Crystal, Symmetry, Case, Functional, Remark, Volume per atom [Å3/atom]
ordered MoS1.75Se0.25, P3m1, under biaxial strain of -1.5% in the (0001) plane, GFN1-xTB (tight binding), doubtful: it relaxed to a cell whose proportions differ from the given one's by over 8%, 17.7
VReS2Te2, P-6m2, -, rev-vdW-DF2, -, 20.2